{"formula": "maslovite (BiPtTe)", "xc": "r²SCAN", "square root of the mean-square Fermi velocity [×10⁶ m/s]": 0.56, "ω_log [meV]": 9.2, "root-mean-square phonon energy ħω_2 weighted by electron–phonon coupling [meV]": 11, "λ⟨(ħω)²⟩ [meV²]": 54, "median phonon energy weighted by α²F(ω)/ω [meV]": 8.5, "maximum phonon energy [meV]": 18}